First-principles data

| Compound | Symmetry | Functional | Valence-band spin splitting [meV] | CB spin splitting [meV] |
|---|---|---|---|---|
| C<sub>9</sub>H<sub>8</sub>S<sub>3</sub> | No. 19 | r2SCAN+SOC | 7 | 0.00 |